First-principles data

At the rev-vdW-DF2 level, SF6 adsorbed on bare θ-TaN(0001), ending in Ta (coverage 1.12 × 10¹⁴ cm⁻², molecular state) (remark: the same calculation in r2SCAN+rVV10 missed its lab check; the surface is metastable, as it has a lower form; at best metastable, as a reacted form is lower in r2SCAN+rVV10) shows an adsorption energy (negative if bound) of -0.18 eV.
According to RPBE//rev-vdW-DF2, SiI3CH3 on Cu(111) (remark: the same calculation in rev-vdW-DF2 missed its lab check) has an adsorption energy (negative if bound) of 0.64 eV and a formation energy (against CH4(g), SiH4(g), HI(g) and H2(g)) of -0.95 eV.
At the RPBE-D3//r2SCAN+rVV10 level, methanol on the bare GaAs(110) surface (coverage 0.74 × 10¹⁴ cm⁻², molecular state) (remark: the same calculation in r2SCAN+rVV10 missed its lab check) shows an adsorption energy (negative if bound) of -0.75 eV.
According to rev-vdW-DF2//r2SCAN+rVV10, adsorbed HfCl4 on amorphous SiO2 at an OH coverage of 4.1 groups per nm² (coverage 0.69 × 10¹⁴ cm⁻², molecular state) (remark: the same calculation in r2SCAN+rVV10 missed its lab check; distant slab atoms move, so it may depend on the cell's size; one small patch, and a learned potential made the glass; the surface is metastable, as it has a lower form) has an adsorption energy (negative if bound) of -1.04 eV.
At the RPA@PBEsol//r2SCAN+rVV10 level, HCl on fluorinated bixbyite In2O3(111) (3.4 bridging F/nm²) (coverage 0.56 × 10¹⁴ cm⁻², molecular state) (remark: not checked against measurements; at best metastable, as a reacted form is lower in r2SCAN+rVV10) shows an adsorption energy (negative if bound) of -0.12 eV.
According to rev-vdW-DF2//r2SCAN+rVV10, TiI4 adsorbed on monolayer MoS2 (freestanding) (coverage 0.72 × 10¹⁴ cm⁻², molecular state) (remark: not checked against measurements) has an adsorption energy (negative if bound) of -0.56 eV.
According to r2SCAN+rVV10, SiMe3(OMe) adsorbed on amorphous HfO2 with 6.7 OH per nm² (coverage 0.84 × 10¹⁴ cm⁻², molecular state) (remark: not checked against measurements; one small patch, and a learned potential made the glass) has an adsorption energy (negative if bound) of -1.28 eV.
According to r2SCAN+rVV10 in VASP, AlMe2(OiPr) adsorbed on β-Si3N4(0001) with 6.0 F and 6.0 NH per nm² (coverage 0.67 per nm², intact) (remark: not checked against measurements; counts from the monomer, though the vapour can be largely dimers; at best metastable, as a reacted form is lower in r2SCAN+rVV10) has an adsorption energy (negative if bound) of -0.99 eV.
At the r2SCAN+rVV10//rev-vdW-DF2 level, Mo((CH3)3CN)2(N(CH3)2)2 adsorbed on Mo(110) precovered with 9.1 H per nm² (surface cell area 1.75 nm²) (remark: the same calculation in rev-vdW-DF2 missed its lab check on clean surfaces) shows an adsorption energy (negative if bound) of -4.80 eV and a change in adsorption energy from the clean surface (positive if weaker) of 0.48 eV.
According to rev-vdW-DF2, CpH adsorbed on Ru(0001), with a quarter layer of O in hcp hollows (2×2) (coverage 0.99 per nm², intact) (remark: not checked against measurements; a bond of the surface opens) has an adsorption energy (negative if bound) of -1.28 eV.
According to rev-vdW-DF2//r2SCAN+rVV10, TiI4 on fluorinated α-Al2O3(0001) with 15.3 bridging F/nm² (coverage 0.73 × 10¹⁴ cm⁻², molecular state) (remark: not checked against measurements) has an adsorption energy (negative if bound) of -0.39 eV.
According to rev-vdW-DF2//r2SCAN+rVV10, CO/Ge(100)-p(2×2), clean surface with buckled dimers (coverage 0.78 × 10¹⁴ cm⁻², molecular state) (remark: the same calculation in r2SCAN+rVV10 missed its lab check) has an adsorption energy (negative if bound) of -0.65 eV.
At the r2SCAN+rVV10//rev-vdW-DF2 level, the SiH3F adsorbate on the Si termination of hexagonal MoSi2(10-11) (remark: the same calculation in rev-vdW-DF2 missed its lab check) shows an adsorption energy (negative if bound) of -0.26 eV and a formation energy (against HF(g), SiH4(g) and H2(g)) of -1.42 eV.
According to r2SCAN+rVV10, acetylacetone (enol) adsorbed on 4H-SiC(0001), with one H on each top Si atom (coverage 1.02 per nm², intact) (remark: not checked against measurements) has an adsorption energy (negative if bound) of -0.41 eV.
According to r2SCAN+rVV10, GeH4 adsorbed on hydroxylated bixbyite Y2O3(111), with 3.1 bridging OH per nm² (coverage 0.52 per nm², intact) (remark: not checked against measurements) has an adsorption energy (negative if bound) of -0.41 eV.
At the r2SCAN+rVV10//rev-vdW-DF2 level, CH4 surface species on an WSi2(112) slab (tetragonal, Si-terminated) (remark: the same calculation in rev-vdW-DF2 missed its lab check) shows an adsorption energy (negative if bound) of -0.15 eV.
According to HSE06-D3//r2SCAN+rVV10, N2 adsorbed on bare anatase TiO2(101) (coverage 0.86 per nm², intact) has an adsorption energy (negative if bound) of -0.32 eV.
According to rev-vdW-DF2, EtCpH adsorbed on Ni/Si-terminated NiSi(010) (axes b < a < c) (EtCpH: 1-ethylcyclopentadiene) (remark: this method missed its lab check) has an adsorption energy (negative if bound) of -2.44 eV and a formation energy (against CH4(g) and H2(g)) of 4.67 eV.
At the vdW-DF2 level, butanal adsorbed on TiN(111), with a full layer of O in the places of the next N (coverage 1.08 × 10¹⁴ cm⁻², molecular state) (remark: not checked against measurements; an idealized termination; a bond of the surface opens) shows an adsorption energy (negative if bound) of -1.39 eV.
According to RPBE//rev-vdW-DF2, H2O adsorbed on silicon-terminated CoSi2(111) after deposition of 16.1 at./nm² of silicon (surface cell area 1.12 nm²) (remark: the same calculation in rev-vdW-DF2 missed its lab check on clean surfaces) has an adsorption energy (negative if bound) of 0.04 eV.
At the ωB97M-V//r2SCAN+rVV10 level, PH3 bound to hydroxylated monoclinic ZrO2(-111), areal density of bridging OH 4.5/nm² (coverage 0.75 × 10¹⁴ cm⁻², molecular state) (remark: not checked against measurements) shows an adsorption energy (negative if bound) of -0.62 eV.
At the vdW-DF2 level, EtOH adsorbed on bare Al(111) (coverage 0.91 per nm², intact) (remark: the same calculation in r2SCAN+rVV10 missed its lab check) shows an adsorption energy (negative if bound) of -0.41 eV.
At the rev-vdW-DF2 level, atomic Cl adsorbed on Hf/N-terminated HfN(100) (remark: this method missed its lab check; the program warned about an electronic state) shows an adsorption energy (negative if bound) of -4.76 eV and a formation energy (against HCl(g) and H2(g)) of -2.48 eV.
At the RPBE-D3//r2SCAN+rVV10 level, CO2 adsorbate on dimerized Si0.5Ge0.5(100), 2×1 reconstruction, every dimer atom carrying exactly one Cl (coverage 0.82 × 10¹⁴ cm⁻², molecular state) (remark: not checked against measurements; one random arrangement of the alloy) shows an adsorption energy (negative if bound) of -0.13 eV.
According to RPBE-D3//r2SCAN+rVV10, adsorbed O3 on a hydroxylated wurtzite ZnO(10-10) slab with 3.0 terminal OH, 3.0 bridging OH and 3.0 H2O per square nanometre (coverage 0.75 × 10¹⁴ cm⁻², molecular state) (remark: not checked against measurements; the gap nearly closes, so it's sensitive to the cell and method) has an adsorption energy (negative if bound) of -0.24 eV.
According to RPBE//rev-vdW-DF2, Si2H6 adsorbed on Si-terminated C54-TiSi2(111) precovered with 3.7 N(CH3)2 per nm² (1.36 nm² cell) (remark: the same calculation in rev-vdW-DF2 missed its lab check on clean surfaces; an adsorbed state may be short-lived; it may split as it lands) has an adsorption energy (negative if bound) of 0.19 eV.
According to r2SCAN+rVV10//rev-vdW-DF2, Al(C2H5)I2 on Al-terminated gamma-TiAl(110) (remark: the same calculation in rev-vdW-DF2 missed its lab check; some starts fell apart, so it may be short-lived; the slab's lower magnetic state isn't used) has an adsorption energy (negative if bound) of -2.09 eV and a formation energy (against Al(s), CH4(g), HI(g) and H2(g)) of -2.55 eV.
According to rev-vdW-DF2, SiBr4 adsorbed on the clean RuAl(110) surface (coverage 1.00 × 10¹⁴ cm⁻², molecular state) (remark: the same calculation in r2SCAN+rVV10 missed its lab check; at best metastable, as a reacted form is lower in r2SCAN+rVV10) has an adsorption energy (negative if bound) of -1.15 eV.
At the rev-vdW-DF2//r2SCAN+rVV10 level, SiHCl3 on the 2×1 Si(100) surface, each dimer half OH- and half H-terminated, with the OH ends all on one side of the row (coverage 0.85 × 10¹⁴ cm⁻², molecular state) (remark: not checked against measurements; at best metastable, as a reacted form is lower in r2SCAN+rVV10) shows an adsorption energy (negative if bound) of -0.40 eV.
According to r2SCAN+rVV10, AlHMe2 adsorbed on bare W(110) (coverage 0.88 × 10¹⁴ cm⁻², molecular state) (remark: this method missed its lab check; counts from the monomer, though the vapour can be largely dimers; at best metastable, as a reacted form is lower in r2SCAN+rVV10) has an adsorption energy (negative if bound) of -3.10 eV.
At the optB88-vdW//rev-vdW-DF2 level, Ir(acac)(CO)2 adsorbed on Al/Ir-terminated IrAl(110) (acac: acetylacetonate) (remark: the same calculation in rev-vdW-DF2 missed its lab check) shows an adsorption energy (negative if bound) of -2.68 eV and a formation energy (against Ir(s), CH4(g), H2O(g) and H2(g)) of 6.64 eV.
At the optB88-vdW//rev-vdW-DF2 level, CH2CHCCH/PtSi(011), Si-terminated, axes b < a < c (remark: the same calculation in rev-vdW-DF2 missed its lab check) shows an adsorption energy (negative if bound) of -2.84 eV and a formation energy (against CH4(g) and H2(g)) of 3.96 eV.